DFT results

| formula | case | theory | remark | log10 of the equilibrium fractional coverage by the intact molecule, ignoring reactions (400 °C) |
|---|---|---|---|---|
| amorphous SiO2 surface with an OH density of 4.1 nm⁻² | MoO2Cl2 adsorbed on a full inhibitor layer of acetic acid (bound by AcOH + OH* → C2H3O2* + H2O; 3.4 per nm²), less one molecule per cell,, 10 Pa gas pressure, 1.45 nm² cell | transition-state theory on r2SCAN+rVV10 | not checked against measurements; one patch of a glass that a learned potential made; the slab has a lower form; with estimated vibrations | -7.2 |